TlBS3 (space group P21/c)
functional: r²SCAN+rVV10
bulk elastic modulus: 28 GPa